At the r²SCAN+U level, Cu3Pa7O19 (C2) shows a heat of formation of -3.4 eV per atom. According to DFT (r2SCAN), calcio-olivine (Ca2SiO4) has a heat of formation of -3.3 eV per atom. Experimentally, it has a formation enthalpy of -539 kcal/mol (γ, single crystal, 298 K).